Computed values

- MnIn2TiO6 in P-6m2, -3% uniaxial strain along [11-20]: revPBE magnetic moment 0.38 μB/atom
- CoVO3F2 in Cmcm: PBE+U magnetic moment 0.57 μB/atom